- HgPd5P [P4/mmm, No. 123], DFT-r2SCAN optimised crystal structure: r2SCAN + SOC ballistic conductance per unit area across the (001) plane 0.559 ×10¹⁵ S/m², ballistic conductance per unit area across the (100) plane 0.496 ×10¹⁵ S/m², ballistic conductance per unit area across the (110) plane 0.537 ×10¹⁵ S/m², ballistic conductance per unit area across the (101) plane 0.530 ×10¹⁵ S/m², ballistic conductance per unit area across the (111) plane 0.537 ×10¹⁵ S/m²